At the r2SCAN level, an O atom (bonded to 1 In and 2 Ga at 1.84 to 2.09 Å) in amorphous InGaZnO4 (cooled at 3 K/ps) (defect-free, quenched sample 7) (remark: such values missed their lab check; a learned potential made the glass) shows an oxygen-17 quadrupolar coupling C_Q of 5.87 MHz and a ηQ of 0.26.